DFT results

At the HSE06 level, a B substitutional neighboring a Zn substitutional (BSi–ZnSi) in elemental silicon (spin magnetic moments of 1 and 0 μB in charge states 0 and -1, respectively) (remark: the spin is unsure; from an extrapolated curve; such values missed their lab check) shows a relaxation energy (charge 0, from the geometry of charge -1) of 0.12 eV and a Huang Rhys factor (charge 0, from the geometry of charge -1) of 5.0.
At the PBEsol level, Mo_4 cluster adsorbed on Ru(0001) (lowest-energy structure found, unreacted with the surface) (remark: the same calculation in r2SCAN+rVV10 missed its lab check) shows a binding energy per atom against isolated adatoms (positive if bound) of 0.07 eV, an energy to detach one atom as an isolated adatom of 0.13 eV, an energy per atom relative to the bulk metal of 0.95 eV, a binding energy per atom against free atoms (positive if bound) of 6.17 eV and an energy to split into adsorbed clusters of 2 and 2 atoms of 0.59 eV.